compound & space group & case & theory & result \\
\hline
HgAu$_{2}$GeSe$_{3}$S & Cm & - & HSE06+D3 & formation energy per atom -0.11 eV atom⁻¹ \\
YCu$_{4}$Ga & Cmmm & - & r2SCAN & shear modulus G 53 GPa; Young's modulus (Y) 140 GPa \\
Li2CaAg & Pnna & (111) surface & r2SCAN & E$_{vac}$ − E$_{F}$ 2.85 eV \\
Cu$_{16}$Ga$_{15}$AlTe$_{16}$S$_{16}$ & P1 & - & r2SCANh & atomic volume 22.6 Å^3/atom \\